{"compound": "NbWSSe₃", "space_group": "P3m1, No. 156", "method": "HSE06+D3(BJ)", "DOS within ~0.2 eV of EF [states/eV per atom]": 0.336, "shear modulus (VRH average) [GPa]": 44.73, "E_Hill [GPa]": 109.9, "elastic modulus C11 [GPa]": 208.3, "elastic modulus C12 [GPa]": 55.11, "elastic modulus C13 [GPa]": 13.65}
{"compound": "V₂Nb₂CN₃", "space_group": "Amm2, No. 38", "method": "PBEsol", "DOS within ~0.2 eV of EF [states/eV per atom]": 0.510, "shear modulus (VRH average) [GPa]": 205.0, "E_Hill [GPa]": 508.4, "VRH Poisson's ratio": 0.240, "longitudinal sound velocity vl (polycrystalline) [km s⁻¹]": 9.045, "transverse acoustic velocity vT in polycrystalline form [km s⁻¹]": 5.291}
{"compound": "In₅N₂PAs₂", "space_group": "R3m, No. 160", "system": "biaxially strained by +0.8% in the (0001) plane", "method": "PBEsol", "DOS within ~0.2 eV of EF [states/eV per atom]": 0.088, "strain energy per atom [meV per atom]": 1.188, "mean in-plane stress σ∥ (positive = tensile) [GPa]": 1.022}
{"compound": "Lu₂PdAg", "space_group": "P4/mmm, No. 123", "system": "uniaxial strain ∥ [110]: +0.5%", "method": "WC", "remark": "doubtful", "DOS within ~0.2 eV of EF [states/eV per atom]": 0.570, "Fermi-surface average of vF [10⁵ m/s]": 6.546}
{"compound": "CaIn₂Si₂", "space_group": "P3̄m1, No. 164", "method": "optB88-vdW", "DOS within ~0.2 eV of EF [states/eV per atom]": 0.144}
{"compound": "LaAuGa₆", "space_group": "P4/mmm, No. 123", "system": "pressurized to 15 GPa", "method": "HSE06", "DOS within ~0.2 eV of EF [states/eV per atom]": 0.171}
{"compound": "Ge2Se3", "space_group": "R-3", "method": "LDA", "DOS within ~0.2 eV of EF [states/eV per atom]": 0.502}
{"compound": "HfTaNb", "space_group": "I4mm, No. 107", "method": "AM05", "DOS within ~0.2 eV of EF [states/eV per atom]": 1.406, "Fermi-surface average of vF [10⁵ m/s]": 3.614}
{"compound": "Ti₃Pd₅", "space_group": "P4/mmm, No. 123", "system": "+1.6% (110) biaxial strain, out-of-plane dimension fixed", "method": "r2SCAN+D3(BJ)-ATM", "DOS within ~0.2 eV of EF [states/eV per atom]": 0.655}
{"compound": "BaLaCuO4", "space_group": "I4mm", "method": "PBEsol", "DOS within ~0.2 eV of EF [states/eV per atom]": 0.263, "shear modulus (VRH average) [GPa]": 57.81, "E_Hill [GPa]": 151.7, "elastic modulus C11 [GPa]": 225.3, "elastic modulus C12 [GPa]": 74.40, "elastic modulus C13 [GPa]": 108.8}
{"compound": "MoV₂TaC₄", "space_group": "Pmm2, No. 25", "method": "PBEsol", "DOS within ~0.2 eV of EF [states/eV per atom]": 0.477, "shear modulus (VRH average) [GPa]": 217.2, "E_Hill [GPa]": 535.3, "VRH Poisson's ratio": 0.232, "longitudinal sound velocity vl (polycrystalline) [km s⁻¹]": 8.259, "transverse acoustic velocity vT in polycrystalline form [km s⁻¹]": 4.879}
{"compound": "TiGaAl", "space_group": "P4/nmm, No. 129", "method": "vdW-DF-cx", "DOS within ~0.2 eV of EF [states/eV per atom]": 0.532}
{"compound": "Sc₂HfSnC", "space_group": "P4/mmm, No. 123", "method": "HSE06", "DOS within ~0.2 eV of EF [states/eV per atom]": 0.421}
{"compound": "Zr3IrGa5", "space_group": "P-62m", "method": "LDA", "DOS within ~0.2 eV of EF [states/eV per atom]": 0.379}
{"compound": "La2RhZnC", "space_group": "P4/mmm", "method": "HSE06", "DOS within ~0.2 eV of EF [states/eV per atom]": 0.527, "shear modulus (VRH average) [GPa]": 40.94, "E_Hill [GPa]": 106.7, "elastic modulus C11 [GPa]": 155.2, "elastic modulus C12 [GPa]": 36.26, "elastic modulus C13 [GPa]": 40.95}
{"compound": "Ta₆O", "space_group": "C2/m, No. 12", "system": "biaxially strained by -2.4% in the (001) plane", "method": "r2SCAN", "DOS within ~0.2 eV of EF [states/eV per atom]": 0.478, "strain energy per atom [meV per atom]": 20.87, "mean in-plane stress σ∥ (positive = tensile) [GPa]": -9.020}
{"compound": "CrNi₂", "space_group": "P6₃/mmc, No. 194", "system": "constrained to the CrRh₂ lattice", "method": "HSE06", "DOS within ~0.2 eV of EF [states/eV per atom]": 0.447, "degree of spin polarisation around EF [%]": -22.50, "maximum site-projected spin moment [μB]": 3.538}
{"compound": "Ga-III", "space_group": "I4/mmm, No. 139", "method": "PBEsol", "DOS within ~0.2 eV of EF [states/eV per atom]": 0.348, "Fermi-surface average of vF [10⁵ m/s]": 17.28, "polarization-averaged intraband plasma energy [eV]": 12.68, "Drude plasma frequency for light polarized in the basal plane [eV]": 12.49, "Drude plasma energy ħω_p along the c axis [eV]": 13.06, "(ρλ)_avg over directions [10⁻¹⁶ Ω m²]": 5.435}
{"compound": "TiVC", "space_group": "P4/nmm, No. 129", "method": "SCAN", "DOS within ~0.2 eV of EF [states/eV per atom]": 0.719}
{"compound": "SnGeTe", "space_group": "P4/nmm, No. 129", "method": "AM05", "DOS within ~0.2 eV of EF [states/eV per atom]": 0.418}
{"compound": "BaPdAlIn", "space_group": "R3m, No. 160", "system": "constrained to the BaPdZnIn lattice", "method": "HSE06", "DOS within ~0.2 eV of EF [states/eV per atom]": 0.641, "Fermi-surface average of vF [10⁵ m/s]": 4.471}
{"compound": "WSi2C3", "space_group": "Imm2", "method": "PBEsol", "DOS within ~0.2 eV of EF [states/eV per atom]": 0.484}
{"compound": "ordered Si₀.₅Ge₀.₁₂₅Sn₀.₃₇₅", "space_group": "Cmm2, No. 35", "method": "r2SCAN", "DOS within ~0.2 eV of EF [states/eV per atom]": 0.016}
{"compound": "PtNiSi", "space_group": "P3m1, No. 156", "system": "uniaxial strain ∥ [11̄00]: +3.6%", "method": "AM05", "DOS within ~0.2 eV of EF [states/eV per atom]": 0.442, "strain energy per atom [meV per atom]": 8.157, "uniaxial stress (+ tensile, − compressive) [GPa]": 5.006}